Simulation summary

We ran r²SCAN on a neutral C-on-N antisite (C_N) in Ta2CN (P-6m2, no. 187) (cell size N_atoms = 32) and found that its average nearest-neighbor outward relaxation at the defect site is -0.010 Å and its largest displacement magnitude among host-lattice atoms is 0.015 Å. When a neutral Mg-on-La antisite (Mg_La) in La3MgO (Pm-3m, no. 221) (cell size N_atoms = 40) is calculated with r²SCAN, the average nearest-neighbor outward relaxation at the defect site is -0.092 Å and the largest displacement magnitude among host-lattice atoms is 0.092 Å. We ran GGA-PBEsol on a neutral Te vacancy (V_Te) (next to 3 Ga and 3 In) in InGeGaTe3 (P3m1, no. 156) (cell size N_atoms = 24) and found that its average nearest-neighbor outward relaxation at the defect site is -0.213 Å and its largest displacement magnitude among host-lattice atoms is 1.509 Å. We ran r²SCAN on a neutral La vacancy (V_La) (site 1 of 3) in Y3La5S8 (R-3m, no. 166) (cell size N_atoms = 32) and found that its average nearest-neighbor outward relaxation at the defect site is -0.028 Å and its largest displacement magnitude among host-lattice atoms is 0.028 Å. We ran r²SCAN on a neutral Zn vacancy (V_Zn) (site 3 of 3) in Zn5Au6Mg (C2/m, no. 12) (cell size N_atoms = 24) and found that its average nearest-neighbor outward relaxation at the defect site is -0.040 Å and its largest displacement magnitude among host-lattice atoms is 0.144 Å. When a neutral Ge vacancy (next to 2 Ge, 1 Ir and 5 Pt) in IrPt3Ge4 (Pm) (32-atom cell) is calculated with r²SCAN, the average nearest-neighbor outward relaxation at the defect site is -0.028 Å and the largest displacement magnitude among host-lattice atoms is 0.153 Å. We ran r²SCAN on a neutral Ta vacancy (V_Ta) in Ta3ZrCa3N8 (R-3m, no. 166) (cell size N_atoms = 30) and found that its average nearest-neighbor outward relaxation at the defect site is 0.193 Å and its largest displacement magnitude among host-lattice atoms is 0.251 Å. When a neutral Au vacancy (V_Au) (site 1 of 2) in ZnAgAu6Sr2 (C2/m, no. 12) (cell size N_atoms = 30) is calculated with r²SCAN, the average nearest-neighbor outward relaxation at the defect site is -0.027 Å and the largest displacement magnitude among host-lattice atoms is 0.144 Å. When a neutral Sb-on-As antisite (site 6 of 6) in Ga5Al2As6Sb (Cm) (42-atom cell) is calculated with HSE06, the average nearest-neighbor outward relaxation at the defect site is 0.127 Å and the largest displacement magnitude among host-lattice atoms is 0.130 Å. We ran r²SCAN on a neutral Ga vacancy (V_Ga) (site 1 of 6) in Ga6P2AsSb3 (P1, no. 1) (cell size N_atoms = 24) and found that its average nearest-neighbor outward relaxation at the defect site is -0.143 Å and its largest displacement magnitude among host-lattice atoms is 0.296 Å. When a neutral Ga vacancy in ZrAuGa2 (P4/mmm) (32-atom cell) is calculated with r²SCAN, the average nearest-neighbor outward relaxation at the defect site is -0.057 Å and the largest displacement magnitude among host-lattice atoms is 0.143 Å. We ran r²SCAN on a neutral Zn vacancy (V_Zn) in Al4ZnAg3Ba2 (P-4m2, no. 115) (cell size N_atoms = 40) and found that its average nearest-neighbor outward relaxation at the defect site is 0.010 Å and its largest displacement magnitude among host-lattice atoms is 0.134 Å. We ran GGA-PBEsol on a neutral Ca vacancy (V_Ca) (9-fold site) in Mn2Cu2Ca3Sb4 (P-3m1, no. 164) (cell size N_atoms = 33) and found that its average nearest-neighbor outward relaxation at the defect site is -0.042 Å and its largest displacement magnitude among host-lattice atoms is 0.098 Å. When a neutral Y-on-Sc antisite (Y_Sc) in PtRhScY (P4mm, no. 99) (cell size N_atoms = 32) is calculated with r²SCAN, the average nearest-neighbor outward relaxation at the defect site is 0.074 Å and the largest displacement magnitude among host-lattice atoms is 0.087 Å. When a neutral Pt-on-Hf antisite (Pt_Hf) in Pd2PtHf (Cmcm, no. 63) (cell size N_atoms = 32) is calculated with r²SCAN, the average nearest-neighbor outward relaxation at the defect site is -0.007 Å and the largest displacement magnitude among host-lattice atoms is 0.050 Å. When a neutral Nb vacancy (V_Nb) (site 1 of 2) in Co12MoNb2Ta (I4mm, no. 107) (cell size N_atoms = 32) is calculated with r²SCAN, the average nearest-neighbor outward relaxation at the defect site is -0.112 Å and the largest displacement magnitude among host-lattice atoms is 0.131 Å. We ran r²SCAN on a neutral Mo vacancy (V_Mo) (site 1 of 2) in Pt2Mo5Nb (P-4m2, no. 115) (cell size N_atoms = 32) and found that its average nearest-neighbor outward relaxation at the defect site is -0.043 Å and its largest displacement magnitude among host-lattice atoms is 0.126 Å. When a neutral Pd-on-Ge antisite (Pd_Ge) (next to 2 Ge, 2 Pd and 4 Pt) in PdPt7Ge3Si5 (Pm, no. 6) (cell size N_atoms = 32) is calculated with r²SCAN, the average nearest-neighbor outward relaxation at the defect site is 0.043 Å and the largest displacement magnitude among host-lattice atoms is 0.227 Å. We ran r²SCAN on a neutral Co-on-Fe antisite (Co_Fe) (site 1 of 2) in Co4Fe3 (I4/mmm, no. 139) (cell size N_atoms = 35) and found that its average nearest-neighbor outward relaxation at the defect site is -0.006 Å and its largest displacement magnitude among host-lattice atoms is 0.014 Å. We ran GGA-PBEsol on a neutral Rh-on-Ga antisite (next to 4 Fe and 8 Rh) in FeRh4AuGa2 (P4/mmm) (32-atom cell) and found that its average nearest-neighbor outward relaxation at the defect site is -0.003 Å and its largest displacement magnitude among host-lattice atoms is 0.126 Å. We ran HSE06 on a neutral Al vacancy (V_Al) in AlLiSe2 (I-42d, no. 122) (cell size N_atoms = 32) and found that its average nearest-neighbor outward relaxation at the defect site is -0.205 Å and its largest displacement magnitude among host-lattice atoms is 2.147 Å. We ran r²SCAN on a neutral Ge vacancy (V_Ge) (next to 4 Ni, 4 Pd and 1 Si) in Ni2PdGe2Si (P4mm, no. 99) (cell size N_atoms = 24) and found that its average nearest-neighbor outward relaxation at the defect site is -0.466 Å and its largest displacement magnitude among host-lattice atoms is 2.813 Å. We ran r²SCAN on a neutral Ag vacancy (V_Ag) in AgY2Mg (Fm-3m, no. 225) (cell size N_atoms = 32) and found that its average nearest-neighbor outward relaxation at the defect site is -0.015 Å and its largest displacement magnitude among host-lattice atoms is 0.033 Å. When a neutral Mo-on-Se antisite (site 1 of 4) in WTiMo2Se8 (Imm2) (24-atom cell) is calculated with r²SCAN+rVV10 (remark: doubtful: the cells may differ in a second way, such as a distortion that only some of them made, so their differences needn't come from the stated change), the average nearest-neighbor outward relaxation at the defect site is -0.033 Å and the largest displacement magnitude among host-lattice atoms is 1.023 Å. When a neutral La vacancy (V_La) (3-fold site) in SnIr2La5 (Fmmm, no. 69) (cell size N_atoms = 32) is calculated with r²SCAN, the average nearest-neighbor outward relaxation at the defect site is 0.225 Å and the largest displacement magnitude among host-lattice atoms is 0.935 Å. We ran r²SCAN on a neutral Sb-on-Al antisite (Sb_Al) (next to 4 As) in Al6As5Sb (C222, no. 21) (cell size N_atoms = 24) and found that its average nearest-neighbor outward relaxation at the defect site is 0.261 Å and its largest displacement magnitude among host-lattice atoms is 0.267 Å. When a neutral Se vacancy (V_Se) (site 2 of 2) in ordered CdS0.5Se0.5 (I212121, no. 24) (cell size N_atoms = 32) is calculated with r²SCAN, the average nearest-neighbor outward relaxation at the defect site is -0.280 Å and the largest displacement magnitude among host-lattice atoms is 0.856 Å. When a neutral P vacancy (V_P) in Na2KPO3S (Cm, no. 8) (cell size N_atoms = 32) is calculated with HSE06, the average nearest-neighbor outward relaxation at the defect site is -0.074 Å and the largest displacement magnitude among host-lattice atoms is 1.954 Å. We ran r²SCAN on a neutral S vacancy (V_S) (4-fold site) in AuKS3 (C2/c, no. 15) (cell size N_atoms = 30) and found that its average nearest-neighbor outward relaxation at the defect site is -0.693 Å and its largest displacement magnitude among host-lattice atoms is 1.129 Å. When a neutral O vacancy in YCu3O4 (Pm-3n) (32-atom cell) is calculated with r²SCAN, the average nearest-neighbor outward relaxation at the defect site is -0.090 Å and the largest displacement magnitude among host-lattice atoms is 0.123 Å. When a neutral Ti vacancy (V_Ti) (site 3 of 3) in NbTi3Cr2N6 (P3m1, no. 156) (cell size N_atoms = 48) is calculated with r²SCAN, the average nearest-neighbor outward relaxation at the defect site is 0.079 Å and the largest displacement magnitude among host-lattice atoms is 0.107 Å. We ran GGA-PBEsol on a neutral O vacancy (V_O) (site 4 of 4) in NbHf2TiO8 (P1, no. 1) (cell size N_atoms = 36) and found that its average nearest-neighbor outward relaxation at the defect site is -0.010 Å and its largest displacement magnitude among host-lattice atoms is 0.086 Å.